Computed values

When hexagonal InLiN [P-6m2] is calculated with r²SCAN, the elastic shear modulus is 53 GPa and the modulus of elasticity is 131 GPa.

We ran r²SCAN+rVV10 on monoclinic AsGa2La4N5 [C2/c] and found that its elastic shear modulus is 40 GPa and its modulus of elasticity is 107 GPa.

When orthorhombic ReSc2Si2 [Immm] is calculated with r²SCAN, the elastic shear modulus is 71 GPa and the modulus of elasticity is 184 GPa.

When orthorhombic CrFeMnO4 [Imma] is calculated with r²SCAN+U, the elastic shear modulus is 64 GPa and the modulus of elasticity is 171 GPa.

We ran r²SCAN on trigonal AlLaO6W [P-31c] and found that its elastic shear modulus is 60 GPa and its modulus of elasticity is 159 GPa.

We ran r²SCAN on tetragonal AlGeSi8Ti5 [I4_1/a] and found that its elastic shear modulus is 113 GPa and its modulus of elasticity is 264 GPa.

We ran r²SCAN on hexagonal Al2BaPt3 [P6/mmm] and found that its elastic shear modulus is 61 GPa and its modulus of elasticity is 158 GPa.

We ran r²SCAN on orthorhombic Ho2LuRu2Si3 [Cmcm] and found that its elastic shear modulus is 73 GPa and its modulus of elasticity is 182 GPa.

We ran r²SCAN+rVV10 on monoclinic Cl4I2K2PbSn [P2_1/c] and found that its elastic shear modulus is 7 GPa and its modulus of elasticity is 19 GPa.

We ran r²SCAN on trigonal O14VZn13 [P3] and found that its elastic shear modulus is 40 GPa and its modulus of elasticity is 109 GPa.

We ran r²SCAN on tetragonal CsOs16Sb2Si14 [P4/mmm] and found that its elastic shear modulus is 78 GPa and its modulus of elasticity is 195 GPa.

When monoclinic CuFe3O16P4 [Pm] is calculated with r²SCAN+U+rVV10, the elastic shear modulus is 56 GPa and the modulus of elasticity is 130 GPa.